Relaxed structures from a DFT study of the aqueous equilibrium [As(C4H4O6)(OH)] ⇌ [As(C4H3O6)(OH)]⁻ + H⁺; ligand, in any protonation state: L-tartrate

They can include metastable forms and fragments. Learned potentials proposed many of the starting structures.

A dissolved species (1 As, 4 C, 4 H and 7 O atoms, charge -1, singlet), relaxed in B3LYP-D4 in a continuum of water:
16
pbc="F F F"
As -1.881 -1.809 0.578
O -0.257 -2.553 -0.102
C 0.799 -1.766 0.029
O 1.903 -2.067 -0.387
C 0.491 -0.444 0.739
O -0.82 -0.499 1.278
C 0.668 0.741 -0.222
O -0.202 0.637 -1.341
C 0.425 2.093 0.498
O 1.1 2.336 1.524
O -0.433 2.84 -0.045
H 1.216 -0.332 1.56
H 1.719 0.73 -0.56
O -2.393 -1.019 -0.933
H -0.648 1.514 -1.36
H -1.687 -0.401 -1.257

A dissolved species (1 As, 4 C, 6 H and 8 O atoms, charge -1, singlet), relaxed in B3LYP-D4 in a continuum of water:
19
pbc="F F F"
As -1.759 0.393 -1.362
O -0.821 -1.081 -2.234
C -0.028 -1.763 -1.44
O 0.671 -2.692 -1.82
C -0.059 -1.28 0.013
O -1.103 -0.34 0.179
C 1.299 -0.696 0.432
O 1.656 0.418 -0.376
C 1.284 -0.268 1.922
O 0.985 -1.135 2.774
O 1.595 0.935 2.137
H -0.259 -2.159 0.646
H 2.05 -1.497 0.321
O -0.479 1.591 -1.711
O -2.621 2.045 0.479
H 1.85 1.121 0.285
H 0.379 1.296 -1.313
H -1.848 2.223 1.038
H -2.794 2.889 0.03

A dissolved species with 12 outer waters (1 As, 4 C, 28 H and 19 O atoms, charge -1, singlet), relaxed in B3LYP-D4 in a continuum of water:
52
pbc="F F F"
As -1.343 -2.362 0.135
O 0.414 -3.106 0.198
C 1.359 -2.25 0.534
O 2.536 -2.558 0.623
C 0.847 -0.83 0.779
O -0.57 -0.853 0.819
C 1.371 0.123 -0.31
O 0.9 -0.257 -1.596
C 0.952 1.581 -0.023
O 1.35 2.103 1.048
O 0.253 2.128 -0.915
H 1.235 -0.496 1.752
H 2.473 0.079 -0.284
O -1.324 -1.914 -1.591
H 0.488 0.558 -1.957
H -0.543 -1.341 -1.8
O 0.761 4.763 1.467
H -0.052 4.841 0.93
H 1.035 3.827 1.296
O -2.487 3.075 2.342
H -1.809 3.46 2.951
H -2.207 3.378 1.446
O 2.36 -1.925 -3.349
H 1.857 -1.335 -2.749
H 1.7 -2.566 -3.71
O 1.884 -5.748 -2.522
H 1.291 -5.962 -1.786
H 2.519 -5.08 -2.155
O 0.743 -3.942 -4.32
H -0.218 -3.852 -4.125
H 1.066 -4.64 -3.705
O -0.384 4.018 3.901
H 0.053 4.411 3.109
H 0.035 3.128 3.966
O -1.946 -3.648 -3.648
H -2.461 -3.16 -4.309
H -1.805 -3.01 -2.912
O -1.517 4.004 -0.078
H -2.088 4.284 -0.808
H -0.887 3.338 -0.459
O -5.054 3.851 2.947
H -4.119 3.609 2.734
H -5.017 4.792 3.174
O 3.591 -3.772 -1.717
H 3.314 -3.49 -0.823
H 3.222 -3.066 -2.306
O 0.702 1.433 3.701
H -0.175 1.009 3.548
H 1.031 1.595 2.791
O -1.798 0.445 2.955
H -2.099 1.332 2.648
H -1.44 -0.002 2.16

A dissolved species with 12 outer waters (1 As, 4 C, 30 H and 20 O atoms, charge -1, singlet), relaxed in B3LYP-D4 in a continuum of water:
55
pbc="F F F"
As -1.256 -0.222 -2.11
O -0.194 -1.715 -2.963
C 0.407 -2.485 -2.109
O 1.14 -3.424 -2.42
C 0.13 -2.124 -0.647
O -0.886 -1.144 -0.579
C 1.412 -1.634 0.058
O 1.889 -0.485 -0.61
C 1.091 -1.425 1.55
O 0.924 -2.477 2.228
O 0.991 -0.258 2.001
H -0.215 -3.038 -0.141
H 2.151 -2.451 -0.001
O 0.181 0.877 -2.175
O -2.214 1.214 -0.548
H 2.412 0.129 -0.033
H 0.931 0.472 -1.656
H -1.55 1.488 0.145
H -2.425 2.036 -1.071
O 2.719 1.537 3.217
H 2.064 2.252 3.388
H 2.155 0.778 2.958
O -0.352 1.972 1.257
H 0.15 1.139 1.44
H 0.209 2.462 0.611
O -2.681 3.357 -2.119
H -2.543 4.207 -1.674
H -1.949 3.289 -2.781
O -3.146 -2.788 1.525
H -3.464 -1.912 1.214
H -2.545 -2.597 2.278
O -1.379 -2.404 3.685
H -0.496 -2.396 3.24
H -1.462 -1.526 4.087
O 3.265 1.597 0.463
H 2.633 2.233 0.07
H 3.134 1.675 1.436
O 0.581 3.344 3.49
H 0.763 4.256 3.216
H 0.152 2.924 2.706
O -0.655 2.902 -3.93
H -0.188 2.204 -3.425
H -0.005 3.613 -4.038
O 1.618 -3.759 -5.146
H 1.427 -3.621 -4.19
H 1.163 -3.028 -5.589
O 1.103 -5.038 1.264
H 1.048 -4.107 1.592
H 1.132 -5.58 2.066
O -4.186 -0.369 0.546
H -4.64 0.145 1.23
H -3.509 0.245 0.173
O 1.169 3.109 -0.733
H 1.055 4.018 -1.05
H 0.739 2.533 -1.396
